Computed values

HSE06+D3 gives a two-dimensional crystal of sodium hexachloropalladate(IV) (Na2PdCl6) (R-3, #148) (4L) (remark: doubtful: the cell may not be fully relaxed) an energy of cleavage of 0.2 J/m^2.

SOGGA11 gives As_{S} (site 2 of 3) in ordered CdS0.75Te0.25 (R3m, #160) (1 out of 12) a substitution energy E_sub of 2.1 eV.